{"compound": "nickel carbide", "space_group": "P6₃22", "system": "+2.25% biaxial strain in the (10-10) plane, other dimensions held", "method": "PET-MAD-S 1.6 (machine-learned potential)", "strain energy per atom [meV per atom]": 13.63, "mean in-plane stress σ_∥ (positive = tensile) [GPa]": 9.604}
{"compound": "L12-ordered PtFe₃", "system": "+3% uniaxial strain along [110]", "method": "PBEsol+DMFT", "maximum long-time d-shell magnetic moment in the paramagnetic phase [Bohr magnetons]": 2.329, "maximum instantaneous local moment of a d shell [Bohr magnetons]": 2.662}